Computed values

[ωB97M-V//ωB97X-D3(BJ)] gaseous Ti(SiCl3)Cl3, name: trichloro(trichlorosilyl)titanium: Ti 3d contribution to the orbital from which the electron is removed in vertical ionisation = 36 %, Cl 3p contribution to the orbital from which the electron is removed in vertical ionisation = 36 %, Si 3p contribution to the orbital from which the electron is removed in vertical ionisation = 13 %, Si 3s contribution to the orbital from which the electron is removed in vertical ionisation = 6 %, Ti 4s contribution to the orbital from which the electron is removed in vertical ionisation = 5 %, proportion of the orbital losing an electron on vertical ionization that is not described by the free atoms' occupied shells = 5 %